Q: What does derived from HSE06, and from the study of self-trapping (r²SCAN+rVV10, with the carrier's self-interaction removed), with any spin-orbit correction give for Zn4Mg4P12ON24 in R3m?
A: The computed Eg (incl. any SOC shift) − STH level depth is 1.56 eV.

Task: estimate the r2SCAN result for H8Si9C4O15F6 in P1.
Answer: mean atomic volume 13 Å^3/atom

Q: What does r2SCAN give for Zn4Ba4Ge19 in R3?
A: The incompressibility is 59 GPa.

Task: estimate the r2SCAN result for the (0001) surface of NiPt2 in P-3m1.
Answer: electron work function 5.0 eV

Task: estimate the r2SCAN result for InCsO2 in I-42d.
Answer: formation enthalpy -1.7 eV per atom

Q: What does r2SCAN give for Ga2Ni in Immm?
A: The magnetic moment is 0.0 μB per atom.

Q: What does r2SCAN give for GdAg4Ir3S8O32 in C2/m (remark: the magnetic order is undecided)?
A: The magnetic moment is 0.1 μB per atom.

Q: What does r2SCAN give for Cu6Cs2S5 in I4/mmm?
A: The incompressibility is 47 GPa.